First-principles data

formula, space group, system, method, remark, result
AgCuAl₃, P3m1, "neutral Cu-on-Ag antisite (Cu_{Ag}), 30-atom supercell, elemental reference states", DFT (LDA), doubtful: it includes the strain energy of another functional's geometry, defect formation energy -0.2 eV
ordered NbW₀.₅Mo₀.₅S₄, P3m1, -, PBE+D3(BJ), -, lattice constant a 3.224 Å; lattice constant c 23.94 Å
Mg₂ZnO₃, P3m1, "substitutional Al impurity at the Mg site (Al_{Mg}) (site 3 of 4), dopant: Al, 25%", TPSS, -, computed gap between filled and empty levels 0.000 eV
alpha-GeTe, R3m, "(11-20) surface, 10.4 Å film", DFT-PBEsol, -, ionization energy 4.8 eV
NaLiCoAlO₄, Cm, -, DFT-PBEsol, -, highest zone-centre vibration of the computed cell 641.1 cm⁻¹; energy of mixing from Na2CoAlO4 and Li2CoAlO4 in the C2/m structure 23.50 meV/atom; hole mass (harmonic mean over directions) 4.856 m_e
hexagonal Lu₂O₃ (0001) surface, -, 11.4 Å thin film, WC, doubtful: it includes the strain energy of another functional's geometry, surface energy 1.0 J/m2
Na2SeO, P4/mmm, "(110) surface, 6.2 Å film", DFT-PBE, -, density of states within about 0.2 eV of the Fermi level 0.973 states/eV per atom
ZrGeSi₄N₈, Pm, -, PET-OMat-S (machine-learned potential), -, highest zone-centre vibration of the computed cell 1037 cm⁻¹